Computed values

At the r²SCAN level, PbSi9 (space group I-4) (+5.4% shear strain between [110] and [001]) shows an avg. NN distance rNN of 2.366 angstrom, a shortest Pb–neighbor distance in the first coordination shell of 2.606 angstrom and a first-shell Pb bond distance (max.) of 2.655 angstrom.
At the GGA-PBE level, GeO2 (germanium dioxide) (space group P6_222, no. 180) (lattice fixed to that of TiO2) shows an avg. NN distance rNN of 1.822 angstrom and a mean bond length between the Ge site and its 4 nearest neighbours of 1.822 angstrom.
At the GGA-PBE level, Sc2GaAlO6 (scandium gallium aluminum oxide) (space group Cm, no. 8) (lattice fixed to that of In2GaAlO6) shows an avg. NN distance rNN of 1.928 angstrom and an average distance from the Sc site to its first coordination shell of 2.097 angstrom.
At the GGA-PBE level, Ga2AlInSb4 (gallium aluminum indium antimonide) (space group Pmm2, no. 25) (ε = +4.5% along [010], all other strain components zero) shows an avg. NN distance rNN of 2.755 angstrom, a shortest Ga–neighbor distance in the first coordination shell of 2.718 angstrom and a first-shell Ga bond distance (max.) of 2.784 angstrom.